Simulation summary

1. Sc6Au5Ag in Cmmm, (010) surface, 14.3 Å thick film: PBEsol work function Φ 3.7 eV
2. La2NiSn4 in Amm2, (110) surface, 8.0 Å thick film: PBEsol surface formation energy 1.1 J/m2
3. Rb2LiCdF6 in Fm-3m: r2SCAN cell parameter a 8.396 Å
4. In3P2As in P63mc, neutral As-on-In antisite (next to 3 As and 1 P), 36-atom cell: r2SCAN total magnetic moment per cell 0.000 μ_B, highest spin moment of any atom 0.000 μ_B
5. La3PSe2 in C2/m: r2SCAN cell parameter a 7.444 Å, unit cell dimension b 12.90 Å, unit-cell edge length c 7.498 Å, crystallographic density Dx 5.922 g/cm3, avg. NN distance rNN 2.994 Å, lattice angle β of the conventional cell 109.3 deg
6. orthorhombic perovskite YbVO3, (001) surface, 5.2 Å thick film: PET-OMat-S (machine-learned potential) surface formation energy 1.6 J/m2
7. ZrNi6Si4 in P-6m2: BEEF-vdW density of states N(E) averaged over approximately EF ± 0.4 eV 0.523 states/eV per atom
8. RaGa2SiSe6 in P1, neutral Se vacancy (site 2 of 6), 30-atom cell: HSE06 average outward displacement of the defect's nearest neighbors -0.380 Å, displacement d_max of the most displaced host atom 0.705 Å
9. Rb2TiCl4Br2 in I4/mmm: r²SCAN+D3(BJ)-ATM calculated band-gap energy 2.0 eV
10. ordered FeCoPd2As0.5P1.5 in Fmm2: r2SCAN density of states N(E) averaged over approximately EF ± 0.4 eV 0.589 states/eV per atom, polycrystalline shear modulus in the Voigt-Reuss-Hill approximation 58.06 GPa, Young's modulus (Voigt–Reuss–Hill average) 157.5 GPa, mixing enthalpy with respect to P-4m2 FeCoPd2P2 and P-4m2 FeCoPd2As2 14.56 meV per atom, polycrystalline Poisson's ratio ν (Hill average) 0.356, isotropic aggregate VP 5.419 km/s
11. BaNi3P2 in C2/m, (100) surface, 6.6 Å thick film: PBEsol+DMFT maximum PM-phase persistent d-shell moment 0.073 μ_B, maximum instantaneous local moment of a d shell 0.993 μ_B, mass enhancement m*/m 1.234
12. Hf3Au5 in P4/mmm, (110) surface, 4.9 Å film: HSE06 density of states N(E) averaged over approximately EF ± 0.2 eV 0.420 states/eV per atom